Computed values

1. monoclinic MgGeSe3 [P21/m]: r2SCAN+rVV10 computed E_gap 0.9 eV
2. rhombohedral CaU2O7 [R-3m]: hybrid DFT (HSE06) computed E_gap 3.3 eV
3. FeNi2Pt [I4/mmm]: hybrid DFT (HSE06) computed E_gap 0.0 eV
4. tetragonal TlPuO [P4/nmm]: hybrid DFT (HSE06) computed E_gap 0.0 eV